K2CuIrH6 (P-3m1)
functional: r2SCAN
lowest optical-branch frequency at the BZ center (negative for an imaginary mode): -52.25 cm⁻¹

ordered MoS0.25Te1.75 (P3m1)
functional: rVV10
lowest optical-branch frequency at the BZ center (negative for an imaginary mode): 15.13 cm⁻¹

Ca2PtSe (R-3m)
functional: HSE12s
calculated energy gap: 1.38 eV

LiAgGa2Te4 (I-42m)
functional: r²SCAN+D3(BJ)
remark: doubtful
electron band mass: 0.13 m_e

Hf2SiB6 (P6/mmm)
functional: r2SCAN
enthalpy of formation: -0.37 eV per atom

Pt3Ag2 (P-3m1)
functional: HSE06
enthalpy of formation: -0.05 eV per atom

Cd2Sn2SSe3 (P3m1)
functional: HSE06
remark: without LO-TO splitting
highest-frequency Γ mode without LO–TO splitting: 235 cm⁻¹

Y2Rh4AlGa3 (Amm2)
functional: optB86b-vdW
remark: doubtful: it includes the strain energy of another functional's geometry
enthalpy of formation: -0.82 eV per atom

zincblende mercuric selenide, -1% biaxial strain in the (110) plane
functional: SCAN
ΔE vs. the undeformed cell: 1.350 meV per atom
direction-averaged in-plane stress σip (positive for tension): -0.735 GPa

RbAuSeTe2 (C2/c)
functional: r²SCAN+D3(BJ)-ATM
harmonic average of the effective mass of holes over crystal directions: 0.631 m_e

Hf2Au2CuZnAl2 (P-4m2)
functional: WC
electronic density of states near the Fermi level (within about 0.2 eV): 0.341 states/eV per atom

Ti3RuZn4 (P4/mmm)
functional: PBEsol
electronic density of states near the Fermi level (within about 0.2 eV): 0.874 states/eV per atom

Li4AgAu3S4 (C2/m)
functional: r2SCAN
harmonic average of the effective mass of holes over crystal directions: 0.442 m_e
maximum zone-centre vibrational frequency of the computational cell: 401.7 cm⁻¹
mixing energy relative to LiAgS and LiAuS in the Cmme structure: -3.572 meV per atom

Al5P2Sb2As (P1)
functional: r2SCAN
average bond length from Sb to its 4 closest atoms: 2.642 Å

Sc3RuAg2 (P4/mmm)
functional: r2SCAN
ρ × λ parallel to the c axis: 9.456 10⁻¹⁶ Ω m²

CdZnAl4O8 (R3m)
functional: PBEsol
elastic constant C44: 55.60 GPa
maximum zone-centre vibrational frequency of the computational cell: 817.9 cm⁻¹
ν_VRH: 0.331
longitudinal sound speed in the polycrystalline material: 7.649 km s⁻¹
transverse elastic wave velocity in the polycrystal: 3.841 km s⁻¹
Debye temperature from elastic constants: 593.5 K

ordered Ge0.75Si0.25 (P-4m2), at 6 GPa
functional: LDA
harmonic average of the effective mass of holes over crystal directions: 0.113 m_e

SrMg2La (P4/mmm)
functional: r2SCAN
calculated energy gap: 0.00 eV

MnRuP4 (P2/m)
functional: PBEsol
electronic density of states near the Fermi level (within about 0.2 eV): 0.426 states/eV per atom
degree of spin polarisation around EF: -64.48 %
G_Hill: 129.7 GPa
VRH Young's modulus: 315.0 GPa
highest spin magnetic moment among all atomic sites: 0.917 μ_B
ν_VRH: 0.215

cadmium metaarsenate (P-31m)
functional: PBEsol
bulk modulus K: 143 GPa

SrCu2GeP (I4mm), on the lattice of SrPd2GeP
functional: r2SCAN
electron-phonon resistivity at 300 K: 29.7 micro-ohm cm

Y2BiO2 (I4/mmm), -2.4% biaxial strain in the (100) plane
functional: PBEsol
remark: doubtful
ΔE vs. the undeformed cell: 7.544 meV per atom

Mg3Zn2O5 (C2/m), +1.5% biaxial strain in the (010) plane
functional: WC
calculated energy gap: 2.35 eV

LaAu2In2 (I4/mmm)
functional: PBEsol
electronic density of states near the Fermi level (within about 0.2 eV): 0.528 states/eV per atom
G_Hill: 23.05 GPa
VRH Young's modulus: 63.78 GPa
elastic constant C11: 107.7 GPa
elastic constant C12: 76.86 GPa
elastic constant C13: 81.78 GPa